- H at an interstitial site in amorphous In-Ta oxide (In:Ta = 5:1 at. ratio): r2SCAN meta-GGA (remark: a learned potential made the glass; not checked against measurements; the RPA puts such levels lower in energy; single trapped electrons weren't searched, and may be lower in hybrids) SD over sites of the (+1/-1) CTL (hydridic H only at q = -1) 0.19 eV